Within HSE06, orthorhombic AuGeS (Pmn21) is found to have a calculated E_gap of 0.0 eV.
Within r2SCAN, tetragonal Co2RuInN (P4/mmm) is found to have a calculated E_gap of 0.0 eV.
Sr3CoTa2O9 (P-3m1) was studied in HSE06, where its calculated E_gap equals 3.4 eV.
Within HSE06, triclinic C10H10N2O4 (P-1) is found to have a calculated E_gap of 3.9 eV.
chalcopyrite lithium indium telluride was studied in HSE06, where its calculated E_gap equals 2.3 eV. As measured, it has a band gap of 1.5 eV (tetragonal, direct).
Within HSE06, orthorhombic thallium nickelate (Pnma) is found to have a calculated E_gap of 0.0 eV.
LiMg(SO4)F (P-1) was studied in HSE06, where its calculated E_gap equals 8.2 eV.
orthorhombic PaH2Te (Pmmn) was studied in HSE06, where its calculated E_gap equals 0.5 eV.
orthorhombic LiCaAs (Pnma) was studied in HSE06, where its calculated E_gap equals 1.8 eV.
Within HSE06, orthorhombic SrGaO(BO3) (Pccn) is found to have a calculated E_gap of 5.7 eV.
Within HSE06, monoclinic KTl2Br4 (P2/m) is found to have a calculated E_gap of 0.6 eV.
Within r2SCAN, YRh6P4 (P-6) is found to have a calculated E_gap of 0.0 eV.
trigonal SrCePd2Sb2 (P-3m1) was studied in HSE06, where its calculated E_gap equals 0.0 eV.
rhombohedral Pb3As2Te2S4 (R-3m) was studied in r2SCAN+rVV10, where its calculated E_gap equals 0.4 eV.
rhombohedral FrRhF6 (R-3) was studied in HSE06, where its calculated E_gap equals 2.1 eV.
Within r2SCAN+U, monoclinic Li4MnFeO6 (C2) is found to have a calculated E_gap of 0.6 eV.
Within HSE06, monoclinic Ca3RuO6 (P21/c) is found to have a calculated E_gap of 0.9 eV.
Within r2SCAN, hexagonal BaGeSi (P-6m2) is found to have a calculated E_gap of 0.0 eV.
Within HSE06, CsCuHgS2 (P2/c) is found to have a calculated E_gap of 2.6 eV.
Within HSE06, Rb5ZnO2Te (P4/mmm) is found to have a calculated E_gap of 0.0 eV.
Within r2SCAN, rhombohedral MgIr2Zn6 (R-3m) is found to have a calculated E_gap of 0.0 eV.
orthorhombic GaTa4Te6Se2 (Imm2) was studied in r2SCAN+rVV10, where its calculated E_gap equals 0.2 eV.
monoclinic CrSe3 (P21/m) was studied in HSE06, where its calculated E_gap equals 0.3 eV.
LaMgCu4 (F-43m) was studied in r2SCAN, where its calculated E_gap equals 0.0 eV.